Computed values

| formula | space group | case | theory | density of states within about 0.2 eV of the Fermi level [states/eV per atom] |
|---|---|---|---|---|
| orthorhombic CrRh | Cmmm, #65 | (100) facet, 5.7 Å thin film | HSE | 0.640 |